* bare Mo(110), surface Mo atom (bonded to 10 Mo, and to W of the adsorbate; level with the adsorbate-free surface's top heavy atom) beside reacted W(NtBu)2(NMe2)2 (split into C10H24N3W (on Mo) and C2H6N (on Mo)), coverage 0.65 per nm²: RPBE ΔSCF on r²SCAN+rVV10 geometries (remark: its lab check passed, but had no case like this; other products may be lower) core-level Mo 3d5/2 binding energy (from the Fermi level, calibrated to one measured line) 227.59 eV, core-level Mo 3d5/2 binding-energy shift (relative to the substrate's own line) -0.31 eV